Simulation summary

Q: What does r²SCAN+rVV10 give for the reaction O-H* + WF6 → O-WF5* + HF (first ligand exchange) on TiN(111) with a complete O layer at the next N layer's sites and H on 1/3 of the O (0.93 nm² cell)?
A: The d(H–F) at the TS (bond formed) is 0.95 Å, the d(W–O) at the TS (bond formed) is 2.11 Å, the R(O-H) in the transition-state geometry, bond broken is 1.62 Å, the R(W-F) in the transition-state geometry, bond broken is 2.79 Å and the lower limit of the transition-state imaginary frequency is 65 cm^-1.